We ran GGA-PBEsol on kesterite-type Cu2ZnSiS4 and found that its volumetric mass density is 4.096 g cm⁻³, its ⟨d_NN⟩ is 2.209 Å, its lattice constant a is 5.232 Å, its c is 10.33 Å and its mean S-site bond distance (CN = 4) is 2.258 Å. When Cu2ZnSiS4 (wurtz-stannite, Pmn21) is measured, the density is 3.968 g/cm³ (300 K, X-ray).